Computed values

Task: estimate the SevenNet-l3i5 (machine-learned potential) result for FePt2Ni in Pmmm.
Answer: average volume per atom 13.6 Å^3/atom

Task: estimate the SevenNet-l3i5 (machine-learned potential) result for AgCrZrS4 in P2/m.
Answer: average volume per atom 20.9 Å^3/atom